Na₆I₅Br (C2/m); r2SCAN+rVV10; average atomic basin volume of sodium from Bader analysis: 10.1 Å^3; average atomic basin volume of iodine from Bader analysis: 54.4 Å^3; average atomic basin volume of bromine from Bader analysis: 45.8 Å^3
NiInSe₂ (Cc); DFT (r2SCAN); average atomic basin volume of nickel from Bader analysis: 15.1 Å^3; average atomic basin volume of indium from Bader analysis: 21.8 Å^3; average atomic basin volume of selenium from Bader analysis: 29.5 Å^3
Ba₄ZnO (Cmcm); DFT (r2SCAN); average atomic basin volume of barium from Bader analysis: 47.0 Å^3; average atomic basin volume of zinc from Bader analysis: 61.7 Å^3; average atomic basin volume of oxygen from Bader analysis: 19.4 Å^3
CaPt₃Sn₂ (P6/mmm); DFT (r2SCAN); average atomic basin volume of calcium from Bader analysis: 14.8 Å^3; average atomic basin volume of platinum from Bader analysis: 24.0 Å^3; average atomic basin volume of tin from Bader analysis: 18.1 Å^3